DFT results

| Compound | Space group | System | Functional | Remark | Result |
|---|---|---|---|---|---|
| ZnHgMgSe₃ | P3m1, #156 | -3% (112̄0) biaxial strain | LDA | - | V/N 24.5 Å3/atom |
| Fr2TiCl6 | Fm-3m | - | PBEsol | - | V/N 30.8 Å3/atom |
| MoY₆O₁₂ | R3̄, #148 | - | r2SCAN | - | a-axis lattice constant 9.751 angstrom; unit-cell edge length c 9.326 angstrom; density ρ 5.328 g/cm^3; average distance from each atom to its closest neighbor 2.092 angstrom; shortest center-to-vertex distance in the O coordination polyhedron 1.935 angstrom; maximum distance from O to its first-shell neighbors 2.288 angstrom |
| InHgPTe | R3m, #160 | +3% (101̄0) biaxial strain | PBEsol | - | V/N 30.5 Å3/atom |
| IrSiSe | P2₁/c, #14 | - | HSE06 | - | computed E_g (direct) 1.845 eV |
| ZnPb₃STe₂Se | Pm, #6 | - | PET-OMAD-S (machine-learned potential) | - | formation energy from the elements -0.38 eV/atom |
| TlIrZrMg | F4̄3m, #216 | - | HSE06 | - | elastic stiffness coefficient c44 83.59 GPa; ν (Hill average) 0.370 |
| YRu2GeSi | I4mm | +3% biaxial strain in the (001) plane, other dimensions held | PBEsol | - | E_strain 32.53 meV atom⁻¹; avg. in-plane stress (+ = tension) 9.860 GPa |
| ordered SrGa₀.₅Al₀.₅ | R3m, #160 | - | HSE06+D3(BJ) | - | density of states within about 0.2 eV of the Fermi energy 0.346 states/eV per atom; arithmetic mean of the Voigt and Reuss shear moduli 17.86 GPa; Young's modulus (Voigt–Reuss–Hill average) 44.35 GPa; elastic stiffness coefficient c11 81.53 GPa; elastic stiffness coefficient c12 13.25 GPa; elastic stiffness coefficient c13 8.79 GPa |
| Pt3IrSi2 | Cm | - | HSE06 | - | computed energy gap 0.00 eV |
| RbInBr6 | P1 | - | r2SCAN | - | lowest ω_opt(Γ) (< 0 if imaginary) 19.36 cm-1 |
| ZnSr₂BaSi₂O₈ | P3̄m1, #164 | -2.25% (112̄0) biaxial strain | DD-r2SCANH | - | computed energy gap 8.27 eV |
| Al₃GaN₃Sb | P3m1, #156 | - | LDA (VWN) | - | density of states within about 0.2 eV of the Fermi energy 0.145 states/eV per atom |
| Ni₂Rh₃CoAl₂ | Fmmm, #69 | - | r2SCAN | doubtful | Debye temperature from elastic constants 485.9 K |
| ordered AgGa₀.₅Al₀.₅S₂ | I4̄, #82 | - | PBEsol | - | V/N 20.8 Å3/atom |
| CdK₂Cl₂Br₂ | I4/mmm, #139 | - | PBE0 | - | computed energy gap 4.78 eV |